DFT results

HSE06 run on Cs₄Au₂SbP in Amm2 (remark: doubtful: it includes the strain energy of another functional's geometry) finished: energy of mixing from Cs2AuSb and Cs2AuP in the Cmcm structure = -1.078 meV/atom